r²SCAN+U run on CaYMo2O8 (I-4), at 300 K finished: cubic anharmonic force as a percentage of the harmonic force at classical thermal displacements = 15, four-phonon share of heat-carrying phonon scattering in per cent = 7, 100 × κC/(κP + κC) = 15
r²SCAN+rVV10 run on MgMoTeO6 (P21212), at 300 K finished: cubic anharmonic force as a percentage of the harmonic force at classical thermal displacements = 14, four-phonon share of heat-carrying phonon scattering in per cent = 12, 100 × κC/(κP + κC) = 13
r²SCAN+U run on CuCrF6 (R-3, rhombohedral), at 300 kelvin finished: cubic anharmonic force as a percentage of the harmonic force at classical thermal displacements = 19, four-phonon share of heat-carrying phonon scattering in per cent = 7, 100 × κC/(κP + κC) = 3
r2SCAN meta-GGA run on alpha-BiB3O6 (C2), at 300 K finished: cubic anharmonic force as a percentage of the harmonic force at classical thermal displacements = 12, four-phonon share of heat-carrying phonon scattering in per cent = 7, 100 × κC/(κP + κC) = 4